r2SCAN meta-GGA predicts that theta-TaN [P-6m2, No. 187] has a density ρ of 15.03 g cm⁻³, a decomposition energy (negative if stable) of 22 meV per atom, an E_coh of 7.71 eV/atom and a N(EF) of 0.03 per eV per atom. Measurements on TaN (hexagonal, P-62m) find a cohesive energy of 7.8 eV per atom (atomization enthalpy at 298 K, thermochemical cycle). Measurements on TaN (ε, hexagonal, P-62m) find a density of 13800 kg/m³.
r2SCAN meta-GGA predicts that Zr3Ru4Ga [P4/mmm] has a volume per atom of 16.4 Å3/atom.
r2SCAN+rVV10 gives N_i in Y5SnTe5 [C2/m, No. 12] a single-atom nitrogen binding energy in the host of 0.54 eV, a V(host + one N atom) − V(host) of 18.6 Å^3 and a N-induced change in net cell magnetic moment (one atom added) of 0.00 μB.
a search for hops corrected in HSE06 (with a learned potential, which alone relaxed some or all structures) gives Co2Mn3O8 [Pmn2_1, No. 31] (ion: Cu, by: interstitial, directions: 1) a HSE06 diffusion barrier for interstitial copper along the most favourable path of 0.569 eV.